Simulation summary

formula & symmetry & case & functional & remark & E$_{form}$ [eV] \\
\hline
La$_5$Pb$_3$S & P6$_3$/mcm, #193 & neutral vacant S site, 36 atoms per supercell, pure elements as reference & DFT (PBEsol) & - & 4.67 \\
TiPtAuCu & I$\bar{4}$m2, #119 & neutral Cu-on-Ti antisite defect, 32 atoms per supercell, pure elements as reference & PET-OMat-S (machine-learned potential) & - & 1.38 \\
Ba6HfO8 & Fm-3m & neutral O vacancy (6-fold site), 30-atom cell, from the pure elements & DFT (PBEsol) & - & 6.48 \\
W2ReO9 & Cmmm & neutral O vacancy (site 2 of 4), 24-atom cell, from the pure elements & DFT (PBEsol) & - & 4.36 \\
OsGa2 & Fddd & neutral Ga-on-Os antisite, 36-atom cell, Ga-rich & DFT (PBEsol) & - & 2.45 \\
Cd$_4$Hg$_3$Te$_7$ & P1, #1 & neutral Cd-on-Hg antisite defect (site 3 of 3), 28 atoms per supercell, pure elements as reference & rVV10 & doubtful: it includes the strain energy of another functional's geometry & -0.68 \\
Ga3AlP3Sb & Pmm2 & neutral P interstitial, 32-atom cell, from the pure elements & DFT-LDA & doubtful: it includes the strain energy of another functional's geometry & 2.70 \\
PtAuBi$_6$ & C2/m, #12 & neutral vacant Au site, 32 atoms per supercell, pure elements as reference & PET-OMAD-S (machine-learned potential) & - & 0.38 \\